Si$_{23}$P$_{5.3}$B$_5$O$_{66.7}$ glass | DFT-r2SCAN (remark: a learned potential made the glass) | total dielectric constant (electronic + ionic): 3.91
non-crystalline FeNiTaB (atomic ratio Fe:Ni:Ta:B = 63:5:5:27) | DFT-r2SCAN (remark: a learned potential made the glass) | volumetric mass density: 8.090 g/cm^3 | mean coordination number: 12.1 | mean bond length: 2.451 Å | ΔE$_{form}$: -0.0299 eV/atom
Si$_{22.6}$B$_{17}$O$_{39.9}$N$_{20.5}$ glass | r2SCAN+rVV10 (remark: a learned potential made the glass) | volumetric mass density: 2.283 g/cm^3 | modulus of elasticity: 93.7 GPa | mean cation coordination number: 3.53 | mean bond length: 1.575 Å | ΔE$_{form}$: -2.08 eV/atom
amorphous La39Al33Ti19Y9 oxide | DFT-r2SCAN (remark: a learned potential made the glass) | total dielectric constant (electronic + ionic): 19.1
amorphous Hf77Ti13Si10 oxide | r2SCAN+rVV10 (remark: a learned potential made the glass) | volumetric mass density: 8.030 g/cm^3 | modulus of elasticity: 138 GPa | mean cation coordination number: 6.01 | mean bond length: 2.048 Å | ΔE$_{form}$: -3.58 eV/atom
amorphous Sb49S41Se10 | r2SCAN with HSE06's shift (remark: a learned potential made the glass) | n at 1550 nm: 3.449
amorphous Hf64Al18Zr18 oxide | r2SCAN with HSE06's shift (remark: a learned potential made the glass) | calculated Tauc gap: 5.29 eV | n at 633 nm: 2.070
Zn$_{21.5}$Ge$_{10.1}$Si$_{5.3}$Sn$_{3.6}$O$_{59.5}$ glass | r2SCAN+rVV10 (remark: a learned potential made the glass) | volumetric mass density: 5.041 g/cm^3 | modulus of elasticity: 95.7 GPa | mean cation coordination number: 4.52 | mean bond length: 1.915 Å | ΔE$_{form}$: -1.87 eV/atom
amorphous Hf93Al7 oxynitride with 41% N | r2SCAN with HSE06's shift (remark: a learned potential made the glass) | calculated Tauc gap: 3.44 eV | n at 633 nm: 2.375
SiO glass (atomic ratio Si:O = 91:9, density 2.122 g/cm³) | r2SCAN+rVV10 (remark: a learned potential made the glass) | modulus of elasticity: 95.6 GPa | mean coordination number: 3.78 | mean bond length: 2.318 Å | ΔE$_{form}$: -0.0835 eV/atom | pressure: -2.9 GPa
amorphous Ge34As14S29Se23 | r2SCAN with HSE06's shift (remark: a learned potential made the glass) | n at 1550 nm: 2.808
AsTeSe glass (atomic ratio As:Te:Se = 12:50:38) | r2SCAN+rVV10 (remark: a learned potential made the glass) | volumetric mass density: 5.178 g/cm^3 | modulus of elasticity: 16.8 GPa | mean coordination number: 2.24 | mean bond length: 2.617 Å | ΔE$_{form}$: 0.0717 eV/atom
Hf$_{30.9}$Al$_{3.8}$O$_{60.7}$N$_{4.6}$ glass | DFT-r2SCAN (remark: a learned potential made the glass) | total dielectric constant (electronic + ionic): 19.6
amorphous Ge31Sb14Se55 | r2SCAN+rVV10 (remark: a learned potential made the glass) | volumetric mass density: 4.882 g/cm^3 | modulus of elasticity: 25.1 GPa | mean coordination number: 2.79 | mean bond length: 2.513 Å | ΔE$_{form}$: -0.153 eV/atom
Ta$_{14}$Ti$_{8.7}$Ge$_{5.6}$Si$_{2.8}$O$_{69}$ glass | r2SCAN+rVV10 (remark: a learned potential made the glass) | volumetric mass density: 5.627 g/cm^3 | modulus of elasticity: 84.5 GPa | mean cation coordination number: 5.11 | mean bond length: 1.885 Å | ΔE$_{form}$: -2.86 eV/atom
GeSbTeS glass (atomic ratio Ge:Sb:Te:S = 9:15:32:44) | DFT-r2SCAN (remark: a learned potential made the glass) | total dielectric constant (electronic + ionic): 18.2